Simulation summary

monoclinic HfO2(001) between Ti3AlC(001) electrodes, Al on Ti's site (in the electrode's outer plane; nearest its centre are Al at 0.0 Å, O at 1.8 Å and C at 2.1 Å) in a stack by PBEsol on r²SCAN geometries (remark: atoms' shifts narrowly missed their lab check; one small model of the interface; the stack's own moments are left out) -> defect-induced initial-state O 1s core-level shift for one atom 1.8 Å from the defect center -0.06 eV, defect-induced initial-state C 1s core-level shift for one atom 2.1 Å from the defect center 0.06 eV, defect-induced initial-state Al 2p core-level shift for one atom 2.7 Å from the defect center 0.17 eV, defect-induced initial-state Al 2p core-level shift for one atom 2.8 Å from the defect center -0.01 eV, defect-induced Ti 2p core-level binding energy shift (initial-state approximation, mean of 2 atoms at 2.8 Å from the defect centre) -0.09 eV, defect-induced initial-state Al 2p core-level shift for one atom 2.9 Å from the defect center 0.01 eV
amorphous Al2O3 on amorphous In3GaZn2O8, O vacancy (charge +2; 0.6 Å into the amorphous In3GaZn2O8 from the interface; nearest its centre are O at 2.0 Å, Al at 2.0 Å and In at 2.3 Å) in a stack by PBEsol on HSE06 geometries (remark: atoms' shifts narrowly missed their lab check; one small model of the interface; includes a wider rearrangement of the stack; atoms move off their sites) -> defect-induced initial-state O 1s core-level shift for one atom 3.5 Å from the defect center -0.49 eV, defect-induced initial-state O 1s core-level shift for one atom 3.7 Å from the defect center -0.27 eV, defect-induced initial-state In 3d core-level shift for one atom 3.8 Å from the defect center -0.03 eV, defect-induced initial-state Zn 2p core-level shift for one atom 3.9 Å from the defect center 0.27 eV
HfO2 (amorphous) on WS2 (monolayer), O vacancy (charge 0; 4.2 Å into the amorphous HfO2 from the interface; nearest its centre are Hf at 2.0 Å, O at 2.1 Å and Hf at 2.1 Å) in a stack by PBEsol on HSE06+D3(BJ) geometries (remark: atoms' shifts narrowly missed their lab check; one small model of the interface) -> defect-induced initial-state O 1s core-level shift for one atom 3.6 Å from the defect center 0.01 eV
HfO2/SiO2 dielectric stack on the (001) surface of Si0.5Ge0.5 constrained in plane to the Si lattice constant, Si dangling bond (backed by one Ge, one O and one Si) with added F (charge 0; 0.2 Å into the amorphous SiO2 from the Si0.5Ge0.5/SiO2 interface at the channel's lower face; nearest its centre are F at 0.8 Å, Si at 0.8 Å and O at 2.0 Å) in a stack by PBEsol on HSE06 geometries (remark: atoms' shifts narrowly missed their lab check; one small model of the interface; the alloy is an ordered stand-in) -> defect-induced O 1s core-level binding energy shift (initial-state approximation, mean of 2 atoms at 3.9 Å from the defect centre) -0.05 eV, defect-induced Si 2p core-level binding energy shift (initial-state approximation, mean of 2 atoms at 4.1 Å from the defect centre) 0.02 eV, defect-induced initial-state Si 2p core-level shift for one atom 4.2 Å from the defect center 0.02 eV, defect-induced initial-state O 1s core-level shift for one atom 4.2 Å from the defect center 0.01 eV, defect-induced initial-state Si 2p core-level shift for one atom 4.3 Å from the defect center -0.05 eV, defect-induced Ge 2p core-level binding energy shift (initial-state approximation, mean of 2 atoms at 4.3 Å from the defect centre) 0.01 eV
a-HfO2/a-Al2O3 stack, O vacancy (charge 0; 3.1 Å into the amorphous Al2O3 from the interface; nearest its centre are Al at 1.6 Å, Al at 1.6 Å and Al at 1.8 Å) in a stack by PBEsol on HSE06 geometries (remark: atoms' shifts narrowly missed their lab check; one small model of the interface) -> defect-induced initial-state O 1s core-level shift for one atom 2.6 Å from the defect center 0.15 eV, defect-induced initial-state O 1s core-level shift for one atom 2.7 Å from the defect center 0.02 eV, defect-induced chemical shift of the oxygen 1s binding energy (initial state, one atom, lower-valued of 2 environments at 2.8 Å from the defect centre) -0.20 eV, initial-state O 1s BE shift due to the defect for the atom with the higher of 2 distinct values 2.8 Å from its center 0.05 eV, defect-induced initial-state Al 2p core-level shift for one atom 2.9 Å from the defect center -0.02 eV, defect-induced initial-state O 1s core-level shift for one atom 3.1 Å from the defect center 0.01 eV
metal-insulator-metal stack of monoclinic (010) HfO2 with (001) TiN electrodes and an additional oxygen dose of 7.5 × 10¹⁴ atoms/cm², interstitial N (in the electrode's outer plane; nearest its centre are N at 0.0 Å, N at 1.4 Å and Ti at 2.0 Å) in a stack by PBEsol on r²SCAN geometries (remark: atoms' shifts narrowly missed their lab check; one small model of the interface; includes a wider rearrangement of the stack) -> defect-induced chemical shift of the oxygen 1s binding energy (initial state, one atom, lower-valued of 2 environments at 2.8 Å from the defect centre) 0.11 eV, initial-state O 1s BE shift due to the defect for the atom with the higher of 2 distinct values 2.8 Å from its center 0.37 eV, defect-induced initial-state O 1s core-level shift for one atom 2.9 Å from the defect center 0.06 eV, defect-induced chemical shift of the nitrogen 1s binding energy (initial state, one atom, lower-valued of 2 environments at 2.9 Å from the defect centre) -0.19 eV, initial-state N 1s BE shift due to the defect for the atom with the higher of 2 distinct values 2.9 Å from its center -0.13 eV, defect-induced chemical shift of the nitrogen 1s binding energy (initial state, one atom, lower-valued of 2 environments at 3.1 Å from the defect centre) -0.21 eV
a-HfO2/a-InGaZn4O7 stack, N on O's site with added H (charge 0; 6.8 Å into the amorphous InGaZn4O7 from the interface; nearest its centre are H at 0.5 Å, N at 0.5 Å and Ga at 2.0 Å) in a stack by PBEsol on HSE06 geometries (remark: atoms' shifts narrowly missed their lab check; one small model of the interface) -> defect-induced initial-state O 1s core-level shift for one atom 2.9 Å from the defect center -0.03 eV, defect-induced chemical shift of the oxygen 1s binding energy (initial state, one atom, lower-valued of 2 environments at 3.0 Å from the defect centre) -0.07 eV, initial-state O 1s BE shift due to the defect for the atom with the higher of 2 distinct values 3.0 Å from its center 0.07 eV, defect-induced chemical shift of the zinc 2p binding energy (initial state, one atom, lower-valued of 2 environments at 3.0 Å from the defect centre) 0.03 eV, initial-state Zn 2p BE shift due to the defect for the atom with the higher of 2 distinct values 3.0 Å from its center 0.11 eV, defect-induced initial-state O 1s core-level shift for one atom 3.2 Å from the defect center -0.06 eV
SiO2/strained-Si0.75Ge0.25(110) (in-plane lattice constant of Si), Si dangling bond (backed by three O) with added OH (charge 0; 4.5 Å into the amorphous SiO2 from the interface; nearest its centre are O at 0.5 Å, H at 1.0 Å and Si at 1.3 Å) in a stack by PBEsol on HSE06 geometries (remark: atoms' shifts narrowly missed their lab check; one small model of the interface) -> defect-induced initial-state O 1s core-level shift for one atom 4.2 Å from the defect center -0.06 eV
Al2O3 film on the GaN(0001) substrate, interstitial H (charge +1; 2.1 Å into the amorphous Al2O3 from the interface at the N face (000-1) of GaN; nearest its centre are H at 0.0 Å, O at 1.0 Å and O at 1.6 Å) in a stack by PBEsol on HSE06 geometries (remark: atoms' shifts narrowly missed their lab check; one small model of the interface; the glass has partly ordered; includes a wider rearrangement of the stack) -> defect-induced initial-state O 1s core-level shift for one atom 3.3 Å from the defect center 0.49 eV, defect-induced initial-state O 1s core-level shift for one atom 3.4 Å from the defect center -0.36 eV
SiO2 on the polar faces of GaN, O vacancy (charge +2; 0.7 Å into the amorphous SiO2 from the interface at the Ga face (0001) of GaN; nearest its centre are N at 2.3 Å, Ga at 2.3 Å and Si at 2.4 Å) in a stack by PBEsol on HSE06 geometries (remark: atoms' shifts narrowly missed their lab check; one small model of the interface) -> defect-induced initial-state O 1s core-level shift for one atom 2.9 Å from the defect center 2.14 eV, defect-induced initial-state Ga 2p core-level shift for one atom 3.0 Å from the defect center 0.82 eV, defect-induced initial-state N 1s core-level shift for one atom 3.0 Å from the defect center 1.04 eV, defect-induced initial-state O 1s core-level shift for one atom 3.1 Å from the defect center 0.83 eV, defect-induced initial-state N 1s core-level shift for one atom 3.1 Å from the defect center 0.94 eV, defect-induced initial-state Ga 2p core-level shift for one atom 3.3 Å from the defect center 1.32 eV
monoclinic HfO2(001) on amorphous SiO2, Y on Hf's site (charge -1; 0.9 Å into the monoclinic HfO2 from the interface; nearest its centre are Y at 0.0 Å, O at 2.1 Å and O at 2.2 Å) in a stack by PBEsol on HSE06 geometries (remark: atoms' shifts narrowly missed their lab check; one small model of the interface) -> defect-induced initial-state O 1s core-level shift for one atom 3.0 Å from the defect center -0.47 eV, defect-induced initial-state Si 2p core-level shift for one atom 3.1 Å from the defect center -0.45 eV, defect-induced initial-state O 1s core-level shift for one atom 3.2 Å from the defect center -0.12 eV, defect-induced initial-state Hf 4f core-level shift for one atom 3.4 Å from the defect center -0.41 eV, defect-induced initial-state O 1s core-level shift for one atom 3.5 Å from the defect center -0.17 eV, defect-induced initial-state Si 2p core-level shift for one atom 3.5 Å from the defect center -0.57 eV
W(001)/orthorhombic Hf0.5Zr0.5O2/W(001) stack, N on O's site (1.8 Å into the orthorhombic Hf0.5Zr0.5O2 from the electrode's outer plane that the polarization points away from; nearest its centre are N at 0.0 Å, W at 1.9 Å and Zr at 2.1 Å) in a stack by PBEsol on r²SCAN geometries (remark: atoms' shifts narrowly missed their lab check; one small model of the interface) -> defect-induced O 1s core-level binding energy shift (initial-state approximation, mean of 3 atoms at 3.1 Å from the defect centre) 0.01 eV, defect-induced initial-state O 1s core-level shift for one atom 3.4 Å from the defect center 0.03 eV, defect-induced initial-state W 4f core-level shift for one atom 3.6 Å from the defect center 0.04 eV, defect-induced W 4f core-level binding energy shift (initial-state approximation, mean of 2 atoms at 3.7 Å from the defect centre) 0.03 eV, defect-induced initial-state Zr 3d core-level shift for one atom 3.8 Å from the defect center 0.02 eV, defect-induced initial-state W 4f core-level shift for one atom 3.8 Å from the defect center 0.05 eV
Hf0.5Zr0.5O2 (orthorhombic, (100) orientation) on SiO2 (amorphous), O vacancy with added F (charge -1; 0.7 Å into the orthorhombic Hf0.5Zr0.5O2 from the interface; nearest its centre are F at 0.0 Å, Hf at 2.1 Å and Zr at 2.2 Å) in a stack by PBEsol on HSE06 geometries (remark: atoms' shifts narrowly missed their lab check; one small model of the interface; the alloy is an ordered stand-in) -> defect-induced chemical shift of the oxygen 1s binding energy (initial state, one atom, lower-valued of 2 environments at 3.1 Å from the defect centre) -0.33 eV, initial-state O 1s BE shift due to the defect for the atom with the higher of 2 distinct values 3.1 Å from its center -0.17 eV, defect-induced initial-state Hf 4f core-level shift for one atom 3.1 Å from the defect center -0.10 eV
SiO2 on polar 4H-SiC surfaces, O vacancy (charge +2; 2.5 Å into the amorphous SiO2 from the interface at the C face (000-1) of 4H-SiC; nearest its centre are Si at 2.1 Å, O at 2.2 Å and O at 2.6 Å) in a stack by PBEsol on HSE06 geometries (remark: atoms' shifts narrowly missed their lab check; one small model of the interface; atoms move off their sites) -> defect-induced initial-state O 1s core-level shift for one atom 3.0 Å from the defect center 1.99 eV, defect-induced initial-state O 1s core-level shift for one atom 3.1 Å from the defect center 0.97 eV, defect-induced initial-state O 1s core-level shift for one atom 3.2 Å from the defect center 0.82 eV, defect-induced initial-state C 1s core-level shift for one atom 3.2 Å from the defect center 1.27 eV, defect-induced initial-state Si 2p core-level shift for one atom 3.3 Å from the defect center 0.90 eV, defect-induced initial-state O 1s core-level shift for one atom 3.3 Å from the defect center 1.42 eV
a-Al2O3/a-InGaZn4O7 stack, O vacancy with 2 N in place of 2 O beside it (charge +3; spin moment 1 μB; 0.8 Å into the amorphous Al2O3 from the interface; nearest its centre are N at 0.2 Å, N at 1.3 Å and Al at 1.9 Å) in a stack by PBEsol on HSE06 geometries (remark: atoms' shifts narrowly missed their lab check; one small model of the interface; includes a wider rearrangement of the stack; atoms move off their sites) -> defect-induced initial-state O 1s core-level shift for one atom 3.3 Å from the defect center 0.80 eV, defect-induced initial-state O 1s core-level shift for one atom 3.4 Å from the defect center 0.31 eV, defect-induced initial-state O 1s core-level shift for one atom 3.5 Å from the defect center 0.69 eV, defect-induced initial-state O 1s core-level shift for one atom 3.6 Å from the defect center 0.76 eV, defect-induced chemical shift of the oxygen 1s binding energy (initial state, one atom, lower-valued of 2 environments at 3.7 Å from the defect centre) 0.61 eV, initial-state O 1s BE shift due to the defect for the atom with the higher of 2 distinct values 3.7 Å from its center 0.93 eV
Si4O5N2 layer on the (001) surface of silicon, O vacancy with added F (charge +1; 0.3 Å into the amorphous Si4O5N2 from the interface; nearest its centre are F at 0.1 Å, Si at 1.7 Å and Si at 2.0 Å) in a stack by PBEsol on HSE06 geometries (remark: atoms' shifts narrowly missed their lab check; one small model of the interface) -> defect-induced initial-state O 1s core-level shift for one atom 3.2 Å from the defect center 0.40 eV, defect-induced initial-state Si 2p core-level shift for one atom 3.4 Å from the defect center 0.53 eV, defect-induced initial-state Si 2p core-level shift for one atom 3.5 Å from the defect center 0.52 eV, defect-induced initial-state O 1s core-level shift for one atom 3.8 Å from the defect center 0.41 eV, mean initial-state Si 2p core-electron binding energy shift (ΔCEBE) induced by the defect on 2 atoms lying 3.8 Å from its centre, the lower in value of 2 classes at that radius 0.35 eV, defect-induced initial-state Si 2p binding-energy shift averaged over 2 atoms 3.8 Å from the defect center (higher-valued of 2 site types at that distance) 0.45 eV